Simulation summary

With HSE06 ΔSCF on r2SCAN geometries, we obtain for a Ga atom (neighbours O at 1.83, 1.91 and 2.02 Å; H at 1.55 Å; nearest metal Ga at 2.92 Å; 1.55 Å from the defect) at an O vacancy holding two H (charge 0; as two H on metals; the missing O was bonded to 3 Ga; nearest metals Ga at 1.9 Å, Ga at 2.3 Å, Ga at 2.7 Å, Ga at 3.0 Å and Ga at 3.3 Å) in non-crystalline In-Ga oxide of metal composition In:Ga = 1:2 (remark: not checked against measurements; a learned potential made the glass; includes a lasting rearrangement of the glass) a Ga 2p chemical shift in binding energy, referenced to the average of all Ga sites in the defect-free film of -0.26 eV.

Calculations on the gas-phase abstraction ReF6 + SiCl3 → ReF5 + SiCl3F with CCSD(T)//ωB97X-D3(BJ) (remark: the same calculation in ωB97M-V missed its lab check on transition metals' reaction enthalpies; strong spin-orbit coupling is left out) yield a heat of reaction ΔH at 298 K of -287.1 kJ mol⁻¹.

Calculations on the vacancy–H complex (V_C–Hᵢ) in 4H-SiC (on the quasi-cubic site of C, net spin 1 μB at charge +2 and 0 μB at charge +1, in a metastable form at charge +2) with HSE (remark: one charge is never the lowest (negative U); such values missed their lab check) yield an energy released on relaxing charge state +2 from the equilibrium geometry of charge state +1 to its own of 0.82 eV, a Huang–Rhys factor on the q = +2 potential energy surface, starting from the q = +1 structure of 20, an effective harmonic phonon energy of the q = +2 potential energy curve in the +2/+1 configuration coordinate diagram of 39 meV, an energy released on relaxing charge state +1 from the equilibrium geometry of charge state +2 to its own of 0.82 eV, a Huang–Rhys factor on the q = +1 potential energy surface, starting from the q = +2 structure of 18 and an effective harmonic phonon energy of the q = +1 potential energy curve in the +2/+1 configuration coordinate diagram of 43 meV.

With r2SCAN on r2SCAN+rVV10 geometries, we obtain for a C atom (bonded to 3 H and N; one of 8 alike) of intact adsorbed Hf(NMe2)4 on clean c-TaN(100) with a distorted structure (coverage 0.65 per nm²) (remark: the thin slab distorts; the surface is metastable, as it has a lower form) a ground-state QTAIM charge of C of 0.46 e and a range of initial-state C 1s core-level shifts among like atoms (max − min) of 0.45 eV.

With r²SCAN, we obtain for the O_N substitutional defect at the Σ5 (310)[001] STGB in B1-type TiN (substituting on the most open N site, one solute atom per 0.57 nm²) (remark: not checked against measurements) an E_seg relative to a substitutional site in bulk TiN (negative if bound) of -0.62 eV.

Calculations on Bi substituting for Ga in beta-Ga₂O₃ in C2/m, monoclinic (on the Ga site with 6 O neighbours at a mean 2.00 Å, net spin 0 μB at charge +2 and 1 μB at charge +1) with HSE (remark: the host also self-traps holes; such values missed their lab check) yield a 0 K emission peak width (FWHM) for capture of a VBM hole by the +1 charge state of 0.56 eV.

With LC-ωPBE-D3(BJ)/SMD//B3LYP-D4, we obtain for the reaction of the HF₂⁻ anion with Si(GeH₃)(OH)₂–GeH₃ (model compound for SiGe) that cleaves the Si–Ge linkage in water (2 further explicit waters, etchant at 1 mol/L, associative path) (remark: this method missed its lab check) a reactant-complex free energy at 25 °C, referenced to the free reactants of 17.9 kJ mol⁻¹, an activation free energy from the separated reactants to the first transition state (Si–F bond formation) at 25 °C of 52.7 kJ mol⁻¹, a relative free energy ΔG of the adduct IM1 at 25 °C (separated reactants taken as zero) of 35.5 kJ mol⁻¹, a Gibbs free energy of TS2 (Si–Ge bond cleavage) relative to the separated reactants at 25 °C of 58.9 kJ mol⁻¹, a ΔG(IM2) relative to isolated reactants (bond cleaved, new group on central atom, T = 25 °C) of 37.3 kJ mol⁻¹ and a ΔG(TS3, 3 H transfers) vs. separated reactants at 25 °C of 40.6 kJ mol⁻¹.

Calculations on an I atom (bonded to C, and to 2 Co of the surface) of intact adsorbed EtI on clean Co(0001) (coverage 1.19 per nm²) with PBEsol ΔSCF on r2SCAN+rVV10 geometries (remark: its lab check passed, but had no case like this; at best metastable, as a reacted form is lower) yield an I 3d5/2 core-level binding energy (CLBE, Fermi-level reference, aligned to one measured peak) of 620.53 eV.